DFT results

Task: estimate the PBEsol result for the ledge along [1-11] on the (110)-oriented surface of WSi2 (C11b structure, unreconstructed single-layer step on the vicinal (4 3 -1) surface, 13.7 Å terraces, second-lowest-energy edge termination (PBEsol, midway chemical potentials), least-coordinated atom Si with 5 neighbours, 1 excess Si atom per period relative to bulk plus terraces, for the Si atom with 5 neighbours within 3.13 Å).
Answer: outward displacement from the bulk site (normal to the vicinal surface) 0.14 Å and mean change in its bond lengths from the bulk 1.4 %

Task: estimate the PBEsol result for the ledge along [010] on the (100)-oriented surface of Co (Fm-3m, No. 225) (unreconstructed monolayer-high step modeled by a (501) vicinal slab with 8.7 Å terraces, at the Co site having 11 neighbors within a radius of 2.94 Å).
Answer: outward displacement from the bulk site (normal to the vicinal surface) 0.03 Å, mean change in its bond lengths from the bulk -0.7 %, centre of its occupied d states (relative to the Fermi level) -2.33 eV and atomic magnetic moment 1.65 μB